Simulation summary

Cd3SiO5 [P4/nmm, No. 129] by DD-r²SCANH with spin-orbit coupling -> theoretical band gap 3.57 eV
BaZn2O3 [Immm] by r2SCAN -> strongest infrared line 162 cm⁻¹, strength of the strongest infrared line 1310 km/mol per formula unit, strength per volume of all the infrared lines 47.50 km/mol per Å³, share of the strongest infrared line in the strength of all 35 %, highest vibration at Γ, without the longitudinal shift 552 cm⁻¹
Ti2CrB6 [P6/mmm, No. 191] by r2SCAN -> volume 8.3 Å³/atom
ZnInSbTe [R3m, No. 160], (10-14) surface plane by r²SCAN+rVV10 -> surface energy 0.59 J/m2
HfSn9O20 [C2/m, No. 12] by r2SCAN -> net moment 0.00 μB/atom
Ho2Ni2In [Cmmm, No. 65] by r²SCAN+rVV10 (remark: 4f moments left out) -> net moment 0.00 μB/atom
AgCd2InS4 [Pmn21] by DD-RSH-CAM with spin-orbit coupling -> theoretical excess of the least direct gap over the band gap by DD-RSH-CAM 0.00 eV
BiZn16Al15O16N16 [Cm, No. 8] by r2SCAN -> electronic permittivity by r2SCAN 4.39